DFT results

r²SCAN+U gives CoAuO2 in R-3m (at 300 K) a frequency ω at which the normalized cumulative κ_L reaches 50% of 136 cm⁻¹ and a frequency ω at which the normalized cumulative κ_L reaches 90% of 306 cm⁻¹.
r²SCAN predicts that baddeleyite-type TiO2 in P21/c (at 600 K) has a frequency ω at which the normalized cumulative κ_L reaches 50% of 142 cm⁻¹ and a frequency ω at which the normalized cumulative κ_L reaches 90% of 409 cm⁻¹.
r²SCAN gives La3O6Sc in R-3, rhombohedral (absolute temperature 600 K) a frequency ω at which the normalized cumulative κ_L reaches 50% of 48 cm⁻¹ and a frequency ω at which the normalized cumulative κ_L reaches 90% of 122 cm⁻¹.
r²SCAN gives monoclinic perovskite bismuth scandate (absolute temperature 300 K) a frequency ω at which the normalized cumulative κ_L reaches 50% of 50 cm⁻¹ and a frequency ω at which the normalized cumulative κ_L reaches 90% of 259 cm⁻¹.
r²SCAN predicts that N2Sc4Se3 in C2/m, monoclinic (absolute temperature 300 K) has a frequency ω at which the normalized cumulative κ_L reaches 50% of 81 cm⁻¹ and a frequency ω at which the normalized cumulative κ_L reaches 90% of 238 cm⁻¹.
r²SCAN+rVV10 gives germanium antimonide in C2/m, monoclinic (absolute temperature 600 K) a frequency ω at which the normalized cumulative κ_L reaches 50% of 38 cm⁻¹ and a frequency ω at which the normalized cumulative κ_L reaches 90% of 77 cm⁻¹.
r²SCAN+rVV10 gives HgZnSe2 in Cm (at 300 K) a frequency ω at which the normalized cumulative κ_L reaches 50% of 43 cm⁻¹ and a frequency ω at which the normalized cumulative κ_L reaches 90% of 98 cm⁻¹.
r²SCAN+U gives FeMg2O6Ru in R3, rhombohedral (absolute temperature 600 K) a frequency ω at which the normalized cumulative κ_L reaches 50% of 85 cm⁻¹ and a frequency ω at which the normalized cumulative κ_L reaches 90% of 177 cm⁻¹.
r²SCAN+rVV10 gives Pt2S6Sn in C2/m, monoclinic (absolute temperature 600 K) a frequency ω at which the normalized cumulative κ_L reaches 50% of 66 cm⁻¹ and a frequency ω at which the normalized cumulative κ_L reaches 90% of 127 cm⁻¹.
r²SCAN predicts that GeNa2O6Te in P-31c, trigonal (absolute temperature 600 K) has a frequency ω at which the normalized cumulative κ_L reaches 50% of 80 cm⁻¹ and a frequency ω at which the normalized cumulative κ_L reaches 90% of 217 cm⁻¹.
r²SCAN+rVV10 gives Ag3NbTe4 in P-43m, cubic (absolute temperature 300 K) a frequency ω at which the normalized cumulative κ_L reaches 50% of 17 cm⁻¹ and a frequency ω at which the normalized cumulative κ_L reaches 90% of 45 cm⁻¹.
r²SCAN gives aluminium oxide in Pbca, orthorhombic (absolute temperature 300 K) a frequency ω at which the normalized cumulative κ_L reaches 50% of 142 cm⁻¹ and a frequency ω at which the normalized cumulative κ_L reaches 90% of 325 cm⁻¹.
r²SCAN gives scandium tantalate in Pnc2, orthorhombic (absolute temperature 300 K) a frequency ω at which the normalized cumulative κ_L reaches 50% of 67 cm⁻¹ and a frequency ω at which the normalized cumulative κ_L reaches 90% of 212 cm⁻¹.
r²SCAN gives GaIrMgTi in F-43m, cubic (absolute temperature 300 K) a frequency ω at which the normalized cumulative κ_L reaches 50% of 74 cm⁻¹ and a frequency ω at which the normalized cumulative κ_L reaches 90% of 139 cm⁻¹.
r²SCAN predicts that Ca2Li4MgN6Si2 in C2/m, monoclinic (absolute temperature 300 K) has a frequency ω at which the normalized cumulative κ_L reaches 50% of 123 cm⁻¹ and a frequency ω at which the normalized cumulative κ_L reaches 90% of 281 cm⁻¹.
r²SCAN+rVV10 predicts that GePtSe4 in C2/m, monoclinic (absolute temperature 300 K) has a frequency ω at which the normalized cumulative κ_L reaches 50% of 57 cm⁻¹ and a frequency ω at which the normalized cumulative κ_L reaches 90% of 118 cm⁻¹.
r²SCAN+rVV10 gives AgBaTbTe3 in Cmcm, orthorhombic (absolute temperature 300 K) a frequency ω at which the normalized cumulative κ_L reaches 50% of 29 cm⁻¹ and a frequency ω at which the normalized cumulative κ_L reaches 90% of 81 cm⁻¹.
r²SCAN predicts that Pr2ZrS5 in Pnma (at 600 K) has a frequency ω at which the normalized cumulative κ_L reaches 50% of 46 cm⁻¹ and a frequency ω at which the normalized cumulative κ_L reaches 90% of 130 cm⁻¹.
r²SCAN predicts that BiCuO3 in P2_1/c, monoclinic (absolute temperature 300 K) has a frequency ω at which the normalized cumulative κ_L reaches 50% of 38 cm⁻¹ and a frequency ω at which the normalized cumulative κ_L reaches 90% of 161 cm⁻¹.
r²SCAN predicts that O6Sc2W in P321, trigonal (absolute temperature 300 K) has a frequency ω at which the normalized cumulative κ_L reaches 50% of 53 cm⁻¹ and a frequency ω at which the normalized cumulative κ_L reaches 90% of 130 cm⁻¹.
r²SCAN gives LaInS3 in Pnma (at 300 K) a frequency ω at which the normalized cumulative κ_L reaches 50% of 50 cm⁻¹ and a frequency ω at which the normalized cumulative κ_L reaches 90% of 138 cm⁻¹.
r²SCAN gives Cu2HfMnS4 in I-42m, tetragonal (absolute temperature 300 K) a frequency ω at which the normalized cumulative κ_L reaches 50% of 34 cm⁻¹ and a frequency ω at which the normalized cumulative κ_L reaches 90% of 64 cm⁻¹.
r²SCAN+rVV10 gives Ba6Zn6ZrS14 in I4/mcm (at 600 K) a frequency ω at which the normalized cumulative κ_L reaches 50% of 36 cm⁻¹ and a frequency ω at which the normalized cumulative κ_L reaches 90% of 245 cm⁻¹.
r²SCAN predicts that ZnV2Te2O10 in P-1 (at 600 K) has a frequency ω at which the normalized cumulative κ_L reaches 50% of 65 cm⁻¹ and a frequency ω at which the normalized cumulative κ_L reaches 90% of 561 cm⁻¹.